Cu13Ge2 in P-1, point defect He(i) by r2SCAN → Eb of one added He atom -3.55 eV, volume occupied by a single inserted He atom 12.6 Å3, net cell magnetic moment change ΔM for one added He atom 0.00 μB